DFT results

Compound  Symmetry  Method  Calculated band gap E_g [eV]
Si3B22C4  P1  hybrid DFT (HSE06)  2.95
WCuKS₄  I4̄, #82  DFT (r2SCAN)  1.59